Crystal; Case; Functional; Remark; Result
bare α-quartz SiO2(0001), closed by siloxane bridges; "band of the symmetric Si-C stretch of CH3 bonded to Si (mixed with the motion of the slab's own bonds; one mode per cell) at the reacting site after the step SiMe3(NMe2) → SiMe3* + NMe2*, 1.4 nm² cell"; PBEsol; "not checked against measurements; the product may have lower forms; less sure, as it couples to atoms that were held; rough, from few k-points"; IR band intensity per simulation cell (sum over both field directions parallel to the surface) 6.8 km/mol
2×1-reconstructed (100) face of silicon with one hydrogen atom chemisorbed on every dimer atom; "band of the antisymmetric C-H stretch of CH3 bonded to N (the higher in wavenumber of 2 such; 3 modes per cell) at the reacting site after the step Si-H* + HfCp(NMe2)3 → Si-Hf(C5H5)(NMe2)2* + HNMe2, 1.2 nm² cell"; r²SCAN+rVV10; "not checked against measurements; the product may have lower forms"; infrared intensity I⊥ (per cell, field perpendicular to the surface plane) 4.8 km/mol
amorphous Si3N4 with 4.3 NH2/nm² and 4.3 NH/nm²; "band of the antisymmetric Hf-Cl stretch of Cl bonded to Hf (mixed with the Hf-N stretch of NH2 bonded to Hf and Si; one mode per cell) at the reacting site after the step N-H* + HfCl4 → N-HfCl3* + HCl, 1.2 nm² cell"; r²SCAN+rVV10; "not checked against measurements; one small patch, and a learned potential made the glass; the product may have lower forms; less sure, as it couples to atoms that were held"; infrared intensity I⊥ (per cell, field perpendicular to the surface plane) 18 km/mol